crystal  symmetry  theory  shear modulus μ [GPa]  Young's modulus of elasticity [GPa]
ScAg3  Pmmn  r2SCAN  36  97
MnAl12  Im-3  r2SCAN  66  156